decomposition of surface-bound CH3NHCCH2 to surface-bound CH2CNHCH2 and hydrogen adatom on Co(0001); optB88-vdW//rev-vdW-DF2 (remark: the same calculation in rev-vdW-DF2 missed its lab check); activation barrier from the adsorbed reactant: 0.95 eV
reaction Ru(CH2CHCHCH2)(PhEt)* → Ru(CH2CHCHCH2)* + PhEt* on Ru(0001), PhEt: ethylbenzene; rev-vdW-DF2 (remark: this method missed its lab check); activation barrier from the adsorbed reactant: 0.12 eV; energy of the transition state relative to the gas-phase reactant: -3.27 eV
the reaction OH* → H* + O* on Rh(111) precovered with 6.0 CH3C per nm², 1.01 nm² cell; optB88-vdW//rev-vdW-DF2 (remark: the same calculation in rev-vdW-DF2 missed its lab check on clean surfaces' barriers); activation barrier from the adsorbed reactant: 0.98 eV; reverse activation barrier from the separately adsorbed products: 1.11 eV; energy of the transition state less that on the clean surface, both relative to the gas: 0.10 eV
CH3CCH3* dissociation to CH3CCH2* and H* on C54-phase TiSi2(131) with mixed Si/Ti termination (indexed with a < b < c); rev-vdW-DF2 (remark: this method missed its lab check); activation barrier from the adsorbed reactant: 0.55 eV
reaction cyclo[CH2CH2CH2CHCH]* → cyclo[CH2CH2CHCHCH]* + H* on Si-terminated NbSi2(10-12); RPBE//rev-vdW-DF2 (remark: the barrier may be too low, as DFT didn't follow the whole path); activation barrier from the adsorbed reactant: 0.95 eV; energy of the transition state relative to the gas-phase reactant: 0.90 eV
reaction CO* → C* + O* on Si-terminated CoSi2(111); r2SCAN+rVV10//rev-vdW-DF2 (remark: the same calculation in rev-vdW-DF2 missed its lab check; the surface itself rearranges; a much lower path may exist); activation barrier from the adsorbed reactant: 2.27 eV; energy of the transition state relative to the gas-phase reactant: 0.52 eV
the reaction CH3C(CH)N* → CH3CN* + CH* on Ni(111); optB88-vdW//rev-vdW-DF2 (remark: the same calculation in rev-vdW-DF2 missed its lab check); activation barrier from the adsorbed reactant: 0.93 eV
H elimination from cyclo[C(CH3)CH2CH2CH2CH2]* to give cyclo[C(CH3)CH2CH2CH2CH]* + H* on the Si-terminated (011) face of PtSi (b < a < c); RPBE//rev-vdW-DF2; activation barrier from the adsorbed reactant: 1.14 eV
the reaction Rh(Me-amd)* → Rh(CH3NC(CH2)NCH3)* + H* on Si-terminated MnP-type RhSi(011) (axes b < a < c), Me-amd: N,N'-dimethylacetamidinate; rev-vdW-DF2 (remark: this method missed its lab check); activation barrier from the adsorbed reactant: 1.33 eV
the reaction NCCN* → 2 CN* on Ir(111); RPBE//rev-vdW-DF2; activation barrier from the adsorbed reactant: 1.03 eV
the reaction Ta(CH3O)(NH)* → Ta(CH3OH)N* on N-terminated ε-TaN(10-11); rev-vdW-DF2 (remark: this method missed its lab check); activation barrier from the adsorbed reactant: 1.94 eV
dissociation of adsorbed CH3CH2CH2CH3 into CH3CH2CH2CH2* and H* on Al-terminated θ-CuAl2(001); r2SCAN+rVV10//rev-vdW-DF2 (remark: the same calculation in rev-vdW-DF2 missed its lab check); activation barrier from the adsorbed reactant: 1.41 eV; energy of the transition state relative to the gas-phase reactant: 1.06 eV